| Formula | Symmetry | System | Method | Remark | Result |
|---|---|---|---|---|---|
| initially bare Pt(111), after adsorbing 5.0 H per nm² | - | reaction 1/2 H2(g) → H(surface), 0.80 nm² cell | rev-vdW-DF2//r2SCAN+rVV10 | r2SCAN+rVV10 missed its lab check; r2SCAN+rVV10's magnetism here may be an artefact | average reaction energy from zero to this coverage -0.46 eV; incremental reaction energy, averaged from 3.7 per nm² up to this coverage -0.41 eV |
| ZnCl2 (bulk) | Pna21 | etch reaction ZnCl2(s) + 2 CH4(g) → Zn(CH3)2(g) + 2 HCl(g) | HSE06-D3(BJ)//r2SCAN+rVV10 | only r2SCAN+rVV10 has a lab check's verdict | overall ΔE per removed atom 4.69 eV |
| amorphous In-Zn oxide (In:Zn = 5:1) | - | O atom (neighbours In at 2.14 Å (which has 6 O), In at 2.21 Å (5 O), In at 2.27 Å (5 O), In at 2.36 Å (5 O); 1.92 Å from the defect) at an O vacancy (charge +2; the missing O was bonded to 2 In and 1 Zn; nearest metals In at 1.9 Å, Zn at 2.0 Å, In at 2.2 Å, In at 3.0 Å and In at 3.2 Å) | LAK on r2SCAN geometries | such values missed their lab check; a learned potential made the glass; the structure isn't a minimum in HSE06 | ¹⁷O quadrupole coupling C_Q (eQV_zz/h) -1.57 MHz; EFG asymmetry parameter η 0.34 |
| reaction AlF3(g) + SiHCl3(g) → Al(SiCl3)F2(g) + HF(g) | - | - | CCSD(T)//ωB97X-D3(BJ) | not checked against measurements | singlet TS enthalpy relative to isolated reactants (T = 298 K) 180.8 kJ mol⁻¹ |
| clean (111) surface of copper | - | band of the C-C stretch of CH bonded to two C (mixed with the C-C stretch of CH bonded to two C and Cu; the 2nd highest in wavenumber of 3 such; one mode per cell) at the reacting site after the step aniline → NHPh* + H* (aniline dissociates at a bond to H), supercell cross-section 0.9 nm² | rev-vdW-DF2 | not checked against measurements; the product may have lower forms | infrared band strength per cell for out-of-plane polarisation 0.0 km/mol |
| Ag at the coincidence interface of Cu(111) with C-terminated 3C-SiC(-1-1-1) | - | substituting on the most open Cu site, one solute atom per 0.72 nm², matched at 13:9 surface cells, rotated by 13.9°, SiC strained by -1.4% and -1.4% | DFT (r2SCAN) | not checked against measurements; an idealized interface, with no sites tried inside the SiC | segregation energy ΔE_seg from a bulk Cu substitutional site (negative if bound) -0.01 eV |
| amorphous oxide with a metal composition of In:Ga:Zn = 2:3:1 | - | Ga atom (bonded to 5 O; 2.87 Å from the defect) at an O vacancy holding two H (charge +2; as one H on metal and a hydroxyl; the missing O was bonded to 1 In and 2 Ga; nearest metals Ga at 2.0 Å, In at 2.0 Å, Ga at 2.5 Å, Zn at 3.5 Å and Ga at 3.5 Å) | HSE06 on r2SCAN geometries | such values missed their lab check; a learned potential made the glass | ⁷¹Ga QCC (C_Q) -25.0 MHz |
| gas-phase ion-pair formation e⁻ + PEt → P⁻ + C2H5⁺ + e⁻ | - | - | ωB97M-V//ωB97X-D3(BJ) | not checked against measurements | thermochemical reaction threshold ΔE(0 K) 9.86 eV |
| HF-assisted Si(OH)3-NH2 + H2O reaction (aqueous Si–N cleavage, silicon nitride cluster model) | - | 3 additional explicit water molecules, 1 M etchant, associative mechanism | ωB97M-V/SMD//B3LYP-D4 | this method missed its lab check; another path, with a much lower barrier, may be taken instead; ωB97M-V's Si-N barriers are far below those from measured etch rates | Gibbs free energy of activation ΔG‡ at 25 °C for the greatest climb from the reactants or any previously reached minimum 13.5 kJ mol⁻¹; log10 of the per-bond transition state theory rate in s⁻¹ at 25 °C in 1 M etchant 10.4 |
| diffusion of the interstitial H along the Σ5 (310)[001] symmetric tilt grain boundary in CsCl-type IrAl | - | - | RPBE | not checked against measurements | E_segr vs the same defect in bulk IrAl (<0 = bound) -1.42 eV |
| monoclinic tantalum chloride (TaCl5) | C2/m, no. 12 | - | r2SCAN+rVV10//rev-vdW-DF2 | not checked against measurements; has imaginary modes | heat of formation at 298 K from solid tantalum and Cl2 gas at 1 bar, with harmonic phonons -1.635 eV per atom |
| interstitial O near the a-HfO2/a-In3GaZn2O8 interface | - | 0.9 Å into the amorphous HfO2 from interface 1, bonded to 2 Hf + 1 O at charge +1, bonded to 1 Hf + 1 In + 1 Zn at charge -2 | hybrid DFT (HSE06) | one site in one model; a metastable level; this method missed its lab check; includes rebonding | E − EV of amorphous In3GaZn2O8 for the vertical -1 → -2 transition 2.82 eV; Franck-Condon shift in the final state of the -1 → -2 charge transition 1.61 eV; E − EV of amorphous In3GaZn2O8 for the vertical -2 → -1 transition -0.05 eV; Franck-Condon shift in the final state of the -2 → -1 charge transition 1.26 eV; 1D configuration coordinate offset ΔQ, charge states -1/-2 5.8 amu^½ Å |
| SiCl4(ads) on PtSi(011) (b < a < c setting) with outermost Si layer | - | - | detailed balance with unit sticking on r2SCAN+rVV10//rev-vdW-DF2 | the same calculation in rev-vdW-DF2 missed its lab check on binding energies | lg(k_des/s⁻¹) at T = 200 °C 11.6; lg(k_des/s⁻¹) at T = 300 °C 12.2; lg(k_des/s⁻¹) at T = 400 °C 12.6 |
| a shorted capacitor of wurtzite GaN (0001) between Au(111) electrodes | - | 8 cation planes thick, fcc Au strained to fit the film, abrupt single-domain model | RPBE on r2SCAN+rVV10 geometries | not checked against measurements | electric field across the film thickness (negative when opposing the polarisation) -4.2 MV/cm |
| thermal ALD of IrSi on Si-terminated IrSi(011) (axes b < a < c) from IrH(PF3)4, then SiH3CH3 | - | doses: 10 Pa for 2 s then 100 Pa for 10 s, with 5 s purges | a mean-field microkinetic model on r2SCAN+rVV10//rev-vdW-DF2 (worse than guessing on published processes) | this model missed its lab check; growth from the precursor alone may be false; no growth of IrSi, with solid C favoured; that may be false, as this functional puts deposition too far uphill | net Ir loading per cycle at T = 200 °C 0.00 atoms/nm²; net Si loading per cycle at T = 200 °C 0.00 atoms/nm² |
| elementary step CH3C(CH)(CH3)NH2* + * → CH3C(C)(CH3)NH2* + H* on Rh(111) | - | - | harmonic transition-state theory on optB88-vdW//rev-vdW-DF2 | the same calculation in rev-vdW-DF2 missed its lab check on barriers | log₁₀ of the forward rate constant kf (s⁻¹) at 200 °C 9.9; log₁₀ of the forward rate constant kf (s⁻¹) at 300 °C 10.5; log₁₀ of the forward rate constant kf (s⁻¹) at 400 °C 10.9; log₁₀(k_−1/s⁻¹), reverse step, per site with θ = 1 for each reacting adsorbate, T = 300 °C 7.9 |
| S substitutional for Al at the θ-CuAl2 (211) twin boundary | - | segregation site: most open Al, boundary area per solute atom = 0.74 nm² | DFT (r2SCAN) | not checked against measurements; the solute relaxes over 1 Å off that site | solute binding energy relative to a substitutional site in bulk CuAl2, negative if bound -0.17 eV |
| clean (0001) surface of ruthenium | - | N atom (bonded to 2 C and Ta, and to Ru of the surface; one of 3 alike) of intact adsorbed Ta(NMe2)5, at a coverage of 0.99/nm² | r2SCAN ΔSCF on r2SCAN+rVV10 geometries | its lab check passed, but had no case like this; at best metastable, as a reacted form is lower | N 1s binding energy (referenced to the Fermi level, calibrated to one measured line) 398.35 eV |
| the reaction Zr(N(CH3)2)(Cp)* → Zr(Cp)* + N(CH3)2* on Si-terminated ZrSi2(021) (axes c < a < b) | - | - | rev-vdW-DF2 | this method missed its lab check | activation energy (Ea) relative to the adsorbed reactant state 0.30 eV |
| monoclinic indium gallium zinc oxide (InGaZnO4) | P2/m, no. 10 | Zn–Si defect pair (Zn_Ga–Si_Ga), Ga and Zn ordered in rows, charge +1, spin 1/2, about C1 symmetry, nucleus: Ga with 5 O at 1.85 to 2.14 Å, 1.94 Å from the atom with the most spin | hybrid DFT (HSE06) | - | CQ(⁶⁹Ga) 18.1 MHz; EFG asymmetry parameter η 0.85; Voronoi atomic spin population ρ -0.011 electrons; integrated s spin density inside the atomic PAW sphere -0.004 electrons; local p-channel spin population (PAW-sphere projection) -0.009 electrons; atomic d spin population ρd (PAW sphere) -0.001 electrons |
| cubic Si | Fd-3m, no. 227 | substitutional Al on the Si site at the (111) extrinsic stacking fault, charge state -1 | r2SCAN (VASP) | not checked against measurements | ΔE_seg (site adjacent to the fault plane, nearest position, negative = segregation favored) -0.024 eV; E_seg at the most stable site near the fault, negative for binding -0.029 eV |
| amorphous In-Ga-Zn oxide (In:Ga:Zn = 3:1:1) | - | O atom (bonded to 3 In and 1 Ga; 3.48 Å from the defect) at an O vacancy holding one H (charge -1; as H on metal; the missing O was bonded to 3 In and 1 Ga; nearest metals Ga at 1.4 Å, In at 2.0 Å, In at 2.5 Å, In at 3.6 Å and Ga at 3.9 Å) | DFT (r2SCAN) | such values missed their lab check; a learned potential made the glass; metals trap two of the electrons, and in HSE06 such forms are almost never as stable as charge +1 | ¹⁷O quadrupole coupling C_Q (eQV_zz/h) 1.99 MHz; EFG asymmetry parameter η 0.62 |
| GaN(0001) with three OH and one H2O per four surface Ga atoms | - | (dimethylamino)trimethylsilane adsorbed, supercell area 1.05 nm², p_gas = 10 Pa | transition-state theory on ωB97M-V//r2SCAN+rVV10 | not checked against measurements; the polar slab has an unscreened field; the slab has a lower form | log10(equilibrium coverage) of the molecularly adsorbed species at 250 °C, as a fraction of sites and with reactions neglected -8.2 |
| single gas-phase pair of neutral Br and In atoms | - | lowest electronic state found, relative to the separated-atom limit | scalar-relativistic Hartree-Fock | not checked against measurements | V(r = 1.3 Å) 55.62 eV; V(r = 1.4 Å) 36.93 eV; V(r = 1.5 Å) 24.20 eV; V(r = 1.6 Å) 15.39 eV; V(r = 1.8 Å) 5.021 eV; V(r = 2 Å) 0.122 eV |